{"formula": "YAsO3", "sg": "R3m", "xc": "PBEsol", "electron effective mass m* [m_0]": 0.93}
{"formula": "rhombohedral NaSr2InI6", "sg": "R3", "xc": "GAM", "electron effective mass m* [m_0]": 0.78}
{"formula": "Rb2CsNbSe4", "sg": "I-42m", "xc": "PBEsol", "electron effective mass m* [m_0]": 1.01}
{"formula": "hexagonal CsLiS", "sg": "P-6m2", "xc": "LDA", "electron effective mass m* [m_0]": 0.32}
{"formula": "tetragonal RbMg4Sb3", "sg": "P4/mmm", "xc": "LDA", "electron effective mass m* [m_0]": 0.36}
{"formula": "rhombohedral MgHgO2", "sg": "R-3m", "xc": "mBJ", "electron effective mass m* [m_0]": 0.56}
{"formula": "Sr3Y4O9", "sg": "R3", "xc": "TASK", "electron effective mass m* [m_0]": 0.59}
{"formula": "tetragonal Cd4SrO5", "sg": "I4/m", "xc": "AM05", "electron effective mass m* [m_0]": 0.18}
{"formula": "tetragonal Tl4Cu3AgS4", "sg": "I-42m", "xc": "SCAN+rVV10", "electron effective mass m* [m_0]": 0.30}
{"formula": "Li2LaGaO4", "sg": "I-42m", "xc": "HSEsol", "electron effective mass m* [m_0]": 0.48}
{"formula": "monoclinic Bi4Te4SeS", "sg": "P2/m", "xc": "vdW-DF2", "electron effective mass m* [m_0]": 0.09}
{"formula": "KScTe2", "sg": "R-3m", "xc": "WC", "electron effective mass m* [m_0]": 0.64}
{"formula": "trigonal YGaN2", "sg": "P3m1", "xc": "PBEsol", "electron effective mass m* [m_0]": 0.14}
{"formula": "Lu4Te3SeS3", "sg": "C2", "xc": "PBEsol", "electron effective mass m* [m_0]": 0.30}
{"formula": "orthorhombic Rb2TlI3", "sg": "Immm", "xc": "r2SCAN", "remark": "doubtful", "electron effective mass m* [m_0]": 0.48}
{"formula": "monoclinic Au2CdSiSe2Te2", "sg": "C2", "xc": "PBEsol+D3", "electron effective mass m* [m_0]": 0.20}
{"formula": "rhombohedral Co4P4SeS3", "sg": "R3", "xc": "optPBE-vdW", "electron effective mass m* [m_0]": 4.32}
{"formula": "monoclinic BaIn2O4", "sg": "P21/m", "xc": "HISS+SOC", "electron effective mass m* [m_0]": 0.35}
{"formula": "monoclinic BaSrCaS3", "sg": "C2/m", "xc": "HISS", "remark": "doubtful", "electron effective mass m* [m_0]": 0.42}
{"formula": "cubic LaCu4In", "sg": "F-43m", "xc": "HSE06", "electron effective mass m* [m_0]": 1.36}
{"formula": "cubic LaPdAs", "sg": "F-43m", "xc": "SCAN+rVV10", "electron effective mass m* [m_0]": 0.45}
{"formula": "MgHgZnS3", "sg": "P3m1", "xc": "LDA", "electron effective mass m* [m_0]": 0.12}
{"formula": "monoclinic Sr5Se3STe", "sg": "Cm", "xc": "BEEF-vdW", "remark": "doubtful", "electron effective mass m* [m_0]": 0.42}
{"formula": "rhombohedral RbLaO2", "sg": "R-3m", "case": "lattice parameters set to KLaO2 values", "xc": "r²SCAN+D3(BJ)", "electron effective mass m* [m_0]": 0.65}